formula & system & theory & remark & result \\
\hline
the reaction Ru(dmpd)2* → Ru(CH3C(CH)CHC(CH2)CH3)(dmpd)* + H* on Ru(0001) precovered with 5.0 O per nm² & 1.59 nm² cell, dmpd: 2,4-dimethylpentadienyl & harmonic transition-state theory on optB88-vdW//rev-vdW-DF2 & the same calculation in rev-vdW-DF2 missed its lab check on clean surfaces' barriers; any barrier to entering the layer is left out; may be too fast, as any rise to the separated fragments isn't counted & log10(sr) at 300 °C, with sr the reactive sticking coefficient without blocking by the layer 0.0 \\
the reaction CH3CH2I* → C2H5* + I* on Mo(110) precovered with 1.7 PhEt per nm² & 1.75 nm² cell, PhEt: ethylbenzene & harmonic transition-state theory on RPBE//rev-vdW-DF2 & a structure isn't fully relaxed; the search may have missed a lower arrangement of the layer; any barrier to entering the layer is left out & log10(sr) at 300 °C, with sr the reactive sticking coefficient without blocking by the layer -4.9 \\
the reaction Rh(hfac)(CO)2* → Rh(CO)2* + hfac* on Rh(211) precovered with 5.6 Al per nm² & 1.78 nm² cell, hfac: hexafluoroacetylacetonate & harmonic transition-state theory on r2SCAN+rVV10//rev-vdW-DF2 & the same calculation in rev-vdW-DF2 missed its lab check on clean surfaces' barriers; the slab's lower magnetic state isn't used; may be too fast, as any rise to the separated fragments isn't counted; DFT didn't follow the whole path & log10 of the reactive uptake coefficient per gas-surface collision at T = 300 °C 0.0 \\
*O3 → *O2 + *O on Ir(111) predosed with oxygen to 5.8 atoms nm⁻² & cell cross-section 1.03 nm^2 & harmonic transition-state theory on rev-vdW-DF2 & this method missed its lab check on clean surfaces' barriers; any barrier to entering the layer is left out; no saddle was found on the path & log10(sr) at 300 °C, with sr the reactive sticking coefficient without blocking by the layer 0.0 \\